DFT results

crystal  system  method  remark  result
P42/nmc-phase Hf0.5Zr0.5O2 with 6.25% Y cation substitution, charge-compensated by vacancies on 1.56% of O sites, plus uncompensated vacancies on another 1.56% of O sites  cell and ions relaxed to zero stress, single Hf15Zr15Y2O62 SQS cell  PBEsol  the same calculation in r2SCAN+rVV10 missed its lab check; functionals disagree widely  εr^S (static, mean) 51.2; smallest principal value of εr^S (static) 22.8; middle principal static relative permittivity at fixed strain 57.6; maximum principal value of the clamped static dielectric tensor (constant strain) 73.1
Sr-doped monoclinic ZrO2 (P21/c) with Sr on 3.12% of cation sites and charge-compensating vacancies on 1.56% of O sites  in-plane cell vectors of the polar phase's (111) plane scaled by +2% biaxial strain, own orientation of lowest energy, one special quasi-random Zr31SrO63 cell  r2SCAN+rVV10  not checked against measurements  εr^S (static, mean) 21.3; strain-clamped static relative permittivity normal to the film, long axis at about 55° and twofold axis at about 55° to the normal, which lies in the obtuse angle 22.3; mean electronic dielectric constant 4.97; smallest principal value of εr^S (static) 18.3; middle principal static relative permittivity at fixed strain 22.3; maximum principal value of the clamped static dielectric tensor (constant strain) 23.1
perovskite LaAlO3  (001) film at 0% biaxial strain, space group P-1, pseudocubic axes a ≤ b, single domain at 0 K and fixed strain  PBEsol  not checked against measurements; its symmetry isn't settled  mean static relative permittivity 26.9; static out-of-plane permittivity 27.0; static relative permittivity along the a axis 26.8; εb(0) 26.9; c-axis static dielectric constant 27.0
anatase TiO2:Sc,Ta (4 Sc and 4 Ta at Ti sites, 8-formula-unit cell)  most stable of the configurations tested, unstressed P2/c structure, axes as in ideal anatase with a ≤ b, single-domain constant-strain values at 0 K  LDA  the same calculation in r2SCAN+rVV10 missed its lab check  mean static relative permittivity 14.9; static relative permittivity along the a axis 15.6; εb(0) 15.6; c-axis static dielectric constant 13.6
monoclinic (P21/c) HfO2 with Al on 12.5% of the cation sites and compensating vacancies on 3.12% of the O sites, with the dopants filling adjacent cation planes in turn, normal to the polar phase's a axis  σ = 0, Hf28Al4O62 supercell  LDA  -  εr^S (static, mean) 17.2; smallest principal value of εr^S (static) 14.2; middle principal static relative permittivity at fixed strain 18.2; maximum principal value of the clamped static dielectric tensor (constant strain) 19.1
rutile-phase TiO2  (101) film strained 25% of the way to the lattice of RhO2, space group P21/c, the ideal rutile cell's axes, single domain at 0 K and fixed strain  LDA  the same calculation in r2SCAN+rVV10 missed its lab check; functionals disagree over twofold along one direction; undoped rutile TiO2 comes out much too soft  mean static relative permittivity 219; static out-of-plane permittivity 277; static relative permittivity along the a axis 190; εb(0) 171; c-axis static dielectric constant 295
polar orthorhombic (Pca21) Hf0.5Zr0.5O2 with La on 12.5% of the cation sites and compensating vacancies on 3.12% of the O sites  stress-free, one quasi-random Hf14Zr14La4O62 cell  LDA  -  εr^S (static, mean) 27.1; static dielectric constant along the long a axis at fixed strain 23.0; constant-strain static dielectric constant, b-axis component 26.6; εcc(0) at fixed strain, c being the polar axis 31.5
La-doped monoclinic HfO2 (P21/c) with La on 6.25% of cation sites and charge-compensating vacancies on 1.56% of O sites  in-plane cell vectors of the polar phase's (111) plane scaled by +1% biaxial strain, own orientation of lowest energy, one special quasi-random Hf30La2O63 cell  r2SCAN+rVV10  not checked against measurements  εr^S (static, mean) 19.1; strain-clamped static relative permittivity normal to the film, long axis at about 55° and twofold axis at about 55° to the normal, which lies in the obtuse angle 20.4; mean electronic dielectric constant 4.73; smallest principal value of εr^S (static) 16.7; middle principal static relative permittivity at fixed strain 19.6; maximum principal value of the clamped static dielectric tensor (constant strain) 21.0
Mg-doped anatase TiO2 with 1 Mg substituting for Ti and 1 oxygen vacancy per 12 formula units  most stable configuration found, cell and ions fully relaxed, P1 symmetry, ideal anatase axes (a ≤ b), single-domain response at fixed strain, T = 0 K  PBEsol  the same calculation in r2SCAN+rVV10 missed its lab check  mean static relative permittivity 38.2; static relative permittivity along the a axis 45.5; εb(0) 45.1; c-axis static dielectric constant 24.1
In-doped SrTiO3 perovskite with 1 In on Ti sites and 1 interstitial hydrogen per 4 f.u.  lowest-energy config. found, stress = 0, SG P1, pseudocubic a ≤ b ≤ c, single domain, 0 K, const. strain  LDA  the same calculation in r2SCAN+rVV10 missed its lab check; functionals disagree over twofold along one direction; the cell is polar, so this may be a frozen ferroelectric's response; omits the quantum motion that keeps real SrTiO3 non-polar  mean static relative permittivity 65.3; static relative permittivity along the a axis 55.2; εb(0) 116; c-axis static dielectric constant 24.3
ZrO2 in the tetragonal P42/nmc phase with 3.12% tin substitution on the cation sublattice  cell and ions relaxed to zero stress, single Zr31SnO64 SQS cell  PBEsol  the same calculation in r2SCAN+rVV10 missed its lab check  εr^S (static, mean) 57.4; smallest principal value of εr^S (static) 29.7; middle principal static relative permittivity at fixed strain 70.1; maximum principal value of the clamped static dielectric tensor (constant strain) 72.4
Ca-doped monoclinic ZrO2 (P21/c) with Ca on 3.12% of cation sites and charge-compensating vacancies on 1.56% of O sites  in-plane cell vectors of the polar phase's (111) plane scaled by +2% biaxial strain, own orientation of lowest energy, one special quasi-random Zr31CaO63 cell  PBEsol  not checked against measurements  εr^S (static, mean) 21.8; strain-clamped static relative permittivity normal to the film, long axis at about 55° and twofold axis at about 55° to the normal, which lies in the obtuse angle 22.7; mean electronic dielectric constant 5.40; smallest principal value of εr^S (static) 18.3; middle principal static relative permittivity at fixed strain 23.2; maximum principal value of the clamped static dielectric tensor (constant strain) 23.9